Task: estimate the PBEsol ΔSCF on r2SCAN+rVV10 geometries result for a surface Zn atom (bonded to H and 3 O; 1.1 Å below the adsorbate-free surface's top heavy atom) beside intact adsorbed SiH4 on hydroxylated wz-ZnO(0001) (5.6 μ-OH nm⁻²) (adsorbed at an areal density of 0.92/nm²) (remark: its lab check passed, but had no case like this; the slab has an unscreened polarization field; the slab's own field lowers the top's lines by roughly 0.2 eV against the substrate's; at best metastable, as a reacted form is lower; a bond of the surface opens).
Answer: Zn 2p3/2 binding energy shift relative to the substrate peak 0.13 eV